DFT results

Within ωB97X-D3(BJ), the reactant complex (RC) of Rh(Me-amd)(CO) + SiH₂Cl₂ → RhH(Me-amd)(SiHCl₂)(CO), a gas-phase oxidative addition (singlet; Me-amd: N,N'-dimethylacetamidinate) is found to have a Si-H distance (bond that the reaction breaks) of 1.47 Å, a Si-H Mayer bond order (bond that the reaction breaks) of 0.93, a Rh-Si distance (bond that the reaction forms) of 2.56 Å, a Rh-Si Mayer bond order (bond that the reaction forms) of 0.49, a Rh-H distance (bond that the reaction forms) of 2.84 Å and a Rh-H Mayer bond order (bond that the reaction forms) of 0.03.
Within B3LYP-D4/C-PCM, the first transition state in the aqueous oxidation of the Si-H bond of Si(GeH3)3-H (a cluster model of SiGe) by H2O2 with F⁻ (3 further explicit waters, etchant at 1 mol/L, its parts already together, multistep oxidation; at this point: Si-F forms) is found to have a Si-H distance (bond to the leaving group) of 1.481 Å, a magnitude of the imaginary frequency of 104 cm-1, a Si-F distance (forming bond) of 2.151 Å and an angle between the forming bond and the bond to the leaving group of 81 degrees.